When MnPdPt2O6 (space group Cmmm) is calculated with AM05 (remark: not the ground state; doubtful: it includes the strain energy of another functional's geometry), the mixing enthalpy with respect to Cmmm MnPt3O6 and Cmmm MnPd3O6 is -23.16 meV per atom.